DFT results

hybrid DFT (HSE06) gives polar orthorhombic (Pca21) ZrO2 with Y on 3.12% of the cation sites, Ga on 3.12% of the cation sites and compensating vacancies on 1.56% of the O sites (stress-free, one quasi-random Zr30YGaO63 cell, single domain, axis 1 the long one and 3 along the polarization as counted from fluorite) (remark: not checked against measurements) a piezoelectric constant d33 of -1.0 pm/V, a piezoelectric constant d31 of -3.5 pm/V, a piezoelectric constant d32 of -2.4 pm/V, a piezoelectric constant d15 of -2.8 pm/V, a piezoelectric constant d24 of 9.3 pm/V and a piezoelectric constant d33,f of a clamped film (along c) of -2.69 pm/V.
rev-vdW-DF2 predicts that RhH(PF3)/RhSi(011) (MnP-type, Si-terminated, axes b < a < c) has a net Bader charge on the adsorbate of -0.56 e, a work function change on adsorption (one adsorbate per 1.58 nm²) of 0.31 eV and a highest harmonic wavenumber of the adsorbate of 1933 cm-1.